Simulation summary

r2SCAN+rVV10 gives a substitutional Ni impurity at the Pt site in MgPt2Zn2Ga2 (#166) (site fraction 1/8) a density of states within about 0.4 eV of the Fermi level of 0.252 states/eV per atom. DFT-PBEsol predicts that a substitutional Ti impurity at the Hf site in HfCuSn (#129) (site fraction 1/8) has a density of states within about 0.4 eV of the Fermi level of 0.454 states/eV per atom. DFT-PBEsol predicts that Li6Ni2Ag (#12) has a density of states within about 0.4 eV of the Fermi level of 0.414 states/eV per atom. DFT-r2SCAN gives a neutral Rh-on-Te antisite (site 1 of 3) in Rh3PtTe8 (#12) (36-atom simulation cell) a density of states within about 0.4 eV of the Fermi level of 0.537 states/eV per atom. DFT-r2SCAN predicts that ScPd2Ni (#123) has a density of states within about 0.4 eV of the Fermi level of 0.650 states/eV per atom, a spin polarisation near the Fermi level of -45.42 % and a largest spin moment on one atom of 0.419 μB. vdW-DF predicts that Ba4InO (#88) has a density of states within about 0.4 eV of the Fermi level of 0.925 states/eV per atom. DFT-PBEsol predicts that CaNb3O8 (#8) has a density of states within about 0.4 eV of the Fermi level of 0.268 states/eV per atom. MS-PBEl gives PtPdV6SiGe3 (#6) a density of states within about 0.4 eV of the Fermi level of 0.679 states/eV per atom. TPSS predicts that cubic Sc3In has a density of states within about 0.4 eV of the Fermi level of 1.425 states/eV per atom. r2SCAN+SOC predicts that Pd6Sn2Te (#189) has a density of states within about 0.4 eV of the Fermi level of 0.350 states/eV per atom. r2SCAN-L gives Sc3SnN2 (#194) a density of states within about 0.4 eV of the Fermi level of 0.262 states/eV per atom. DFT-HSE06 predicts that Ag14SnGe (#38) has a density of states within about 0.4 eV of the Fermi level of 0.254 states/eV per atom. rVV10 predicts that a neutral Se-on-Mo antisite (site 2 of 2) in Mo2SnSe6 (#8) (27-atom simulation cell) has a density of states within about 0.4 eV of the Fermi level of 0.448 states/eV per atom. DFT-PBEsol predicts that a substitutional Cr impurity at the Nb site in C40 NbSi2 (with 11.1% chromium) has a density of states within about 0.4 eV of the Fermi level of 0.346 states/eV per atom. DFT-r2SCAN predicts that a substitutional Bi impurity at the Sn site in SnGe9 (#119) (site fraction 1/5) has a density of states within about 0.4 eV of the Fermi level of 0.144 states/eV per atom. DFT (LDA) predicts that a substitutional Pb impurity at the In site (8-fold site) in La3Zn8In3 (#12) (site fraction 1/6) has a density of states within about 0.4 eV of the Fermi level of 0.509 states/eV per atom.